DFT results

crystal, symmetry, system, functional, remark, result
triclinic Zr₂Ti₂Nb₂Ni₉, No. 1, -, BEEF-vdW, -, average DOS within approximately ±0.4 eV of the Fermi level 0.929 states/eV per atom
trigonal HfTi₃C₂, No. 164, "neutral antisite titanium on the hafnium sublattice (Ti_Hf), 36 atoms/cell", r2SCAN+SOC, -, average DOS within approximately ±0.4 eV of the Fermi level 0.764 states/eV per atom
monoclinic Sc₄As₂SbSe, No. 10, -, DFT (LDA), -, average DOS within approximately ±0.4 eV of the Fermi level 0.345 states/eV per atom
monoclinic PtPd₃P, No. 12, -, DFT-HSE06, -, average DOS within approximately ±0.4 eV of the Fermi level 0.304 states/eV per atom
monoclinic Gd₃CI₃, No. 11, "zirconium dopant on a gadolinium site (Zr_Gd) (3-fold site), on 1 of 12 sublattice sites", DFT-r2SCAN, doubtful, average DOS within approximately ±0.4 eV of the Fermi level 0.305 states/eV per atom
La2Pt3Al4Sn, P-4m2, "Ga substituting for Sn, 1 in 4", DFT-PBEsol, -, average DOS within approximately ±0.4 eV of the Fermi level 0.609 states/eV per atom
CaLaAuGe, F-43m, "neutral B interstitial, 32-atom cell", r2SCAN+SOC, -, average DOS within approximately ±0.4 eV of the Fermi level 0.363 states/eV per atom
monoclinic Ru₅PdGa₅Pb, No. 5, close dopant pair, HSEsol, -, average DOS within approximately ±0.4 eV of the Fermi level 0.268 states/eV per atom
HfZrTaS6, P3m1, -, DFT-PBEsol, -, average DOS within approximately ±0.4 eV of the Fermi level 0.266 states/eV per atom
trigonal HfTi₃Al₂, No. 164, "lead dopant on an aluminum site (Pb_Al), on 1 of 12 sublattice sites", optPBE-vdW, -, average DOS within approximately ±0.4 eV of the Fermi level 1.013 states/eV per atom
tetragonal Ca₂Au₃InAl₄, No. 115, "neutral gold-site vacancy (V_Au) (4-fold site), 30 atoms/cell", DFT-PBEsol, -, average DOS within approximately ±0.4 eV of the Fermi level 0.439 states/eV per atom
tetragonal Pd₂AgCu₅, No. 139, -, DFT-HSE06, -, average DOS within approximately ±0.4 eV of the Fermi level 0.231 states/eV per atom
hexagonal Nb₅Si₄, No. 193, "arsenic dopant on a silicon site (As_Si) (8-fold site), on 1 of 16 sublattice sites", DFT-PBEsol, -, average DOS within approximately ±0.4 eV of the Fermi level 0.558 states/eV per atom
tetragonal LaCoBN, No. 129, "carbon dopant on a boron site (C_B), on 1 of 8 sublattice sites", r2SCAN+SOC, -, average DOS within approximately ±0.4 eV of the Fermi level 0.194 states/eV per atom
tetragonal Ca₂Pd₄SnSi₃, No. 115, -, DFT-HSE06, -, average DOS within approximately ±0.4 eV of the Fermi level 0.375 states/eV per atom
rhombohedral CaNi₂RuO₆, No. 146, -, DFT-r2SCAN, doubtful, average DOS within approximately ±0.4 eV of the Fermi level 0.251 states/eV per atom; spin polarization near the Fermi level 64.65 %
hexagonal HfZrCTe, No. 186, "iodine dopant on a tellurium site (I_Te), on 1 of 8 sublattice sites", DFT-HSE06, -, average DOS within approximately ±0.4 eV of the Fermi level 0.248 states/eV per atom
CaY2Al9, R-3m, -, DFT-PBEsol, -, average DOS within approximately ±0.4 eV of the Fermi level 0.458 states/eV per atom
Y8Ru, P-62m, -, rev-vdW-DF2, -, average DOS within approximately ±0.4 eV of the Fermi level 1.292 states/eV per atom
cubic Ti₄C₃O, No. 221, -, DFT-HSE06, -, average DOS within approximately ±0.4 eV of the Fermi level 0.241 states/eV per atom
cubic TaFe₄In, No. 216, "neutral nitrogen interstitial (Nᵢ), 24 atoms/cell", WC, -, average DOS within approximately ±0.4 eV of the Fermi level 0.774 states/eV per atom; spin polarization near the Fermi level -14.13 %; net spin magnetization integrated over the cell 24.48 μ_B; largest local spin magnetic moment μ_spin 1.944 μ_B
MgPd7Sb2As2, C2/m, "neutral B interstitial, 48-atom cell", DFT-PBEsol, -, average DOS within approximately ±0.4 eV of the Fermi level 0.409 states/eV per atom
Ti3Ga, Pm-3n, "Ge substituting for Ga, 1 in 8", r2SCAN+D3(BJ), -, average DOS within approximately ±0.4 eV of the Fermi level 1.238 states/eV per atom
tetragonal W₂B (tungsten hemiboride), No. 140, -, DFT-PBEsol, -, average DOS within approximately ±0.4 eV of the Fermi level 0.547 states/eV per atom
tetragonal Zr₅NbCN₅, No. 123, "neutral antisite niobium on the zirconium sublattice (Nb_Zr) (next to 1 C and 5 N), 48 atoms/cell", DFT-r2SCAN, -, average DOS within approximately ±0.4 eV of the Fermi level 0.293 states/eV per atom
tetragonal Ca₂RuRh₃Si₄, No. 115, -, HSE12s, -, average DOS within approximately ±0.4 eV of the Fermi level 0.296 states/eV per atom
cubic CaMgScIn, No. 216, "cadmium dopant on a magnesium site (Cd_Mg), on 1 of 8 sublattice sites", rev-vdW-DF2, -, average DOS within approximately ±0.4 eV of the Fermi level 0.675 states/eV per atom
orthorhombic Hf₃Ti₂W, No. 65, -, r2SCAN-L, -, average DOS within approximately ±0.4 eV of the Fermi level 1.488 states/eV per atom
tetragonal TiRuAl₅, No. 123, "neutral titanium-site vacancy (V_Ti), 28 atoms/cell", DFT (LDA), -, average DOS within approximately ±0.4 eV of the Fermi level 0.400 states/eV per atom
orthorhombic Pd₅Cu₂Sb, No. 69, "zinc dopant on a copper site (Zn_Cu), on 1 of 8 sublattice sites", DFT (LDA), -, average DOS within approximately ±0.4 eV of the Fermi level 0.499 states/eV per atom
CaMg2Au2, P4/mmm, "neutral Ca vacancy, 30-atom cell", DFT-PBEsol, -, average DOS within approximately ±0.4 eV of the Fermi level 0.436 states/eV per atom
Nb3TiC2Ge2, P3m1, "V substituting for Ti, 1 in 4", DFT-PBEsol, -, average DOS within approximately ±0.4 eV of the Fermi level 0.471 states/eV per atom